DFT results

formula, space group, functional, remark, result
LaRuF7, Pna21, r²SCAN+rVV10, the magnetic order is undecided, magnetic moment 0.22 μB per atom
GeSi2Se6, Cmce, r²SCAN+rVV10, -, volume 26.6 Å³ per atom
MnGe₂O₆, "P4₂/mnm, No. 136", r2SCAN, -, magnetic moment 0.00 μB per atom
low-temperature Ru₂Ge₃, -, HSE06, -, formation energy -0.50 eV per atom
Ag₇BiGe₃O₁₂, "P312, No. 149", r²SCAN+rVV10, -, formation energy -0.93 eV per atom
Cu3VO3, P-3, r²SCAN+U, -, volume 11.1 Å³ per atom
YSc₂Bi₂Te, "P6₃/mmc, No. 194", r2SCAN, -, magnetic moment 0.00 μB per atom
Ca3Co2O5, Pmn21, r²SCAN+U, -, formation energy -2.45 eV per atom
RaAg2F8, I-4, r2SCAN, -, formation energy -2.06 eV per atom
VOSe, "P2₁/m, No. 11", r²SCAN+rVV10, -, volume 16.6 Å³ per atom
CoVWN₄, "P4̄m2, No. 115", r2SCAN, -, largest atomic moment 2.24 μB; magnetisation 0.00 T; size of the spin polarisation at Fermi level 0.00 %; lead of parallel spins over the best other order -10 meV per magnetic atom
Li2Ti2Te3, P63/mmc, r2SCAN, -, bulk modulus 44 GPa
Co₂Sb₂Se₅, "P2/m, No. 10", r²SCAN+rVV10, -, volume 21.5 Å³ per atom
Mn₃Ti₂TcO₉, "P3c1, No. 158", r²SCAN+U, -, volume 10.8 Å³ per atom
OsCu2Zn3, Cmmm, r2SCAN, -, shear modulus 69 GPa; Young's modulus 182 GPa
LiBe₄H₅(BH₄)₄, "P4/nmm, No. 129", r2SCAN, -, shear modulus 2 GPa; Young's modulus 4 GPa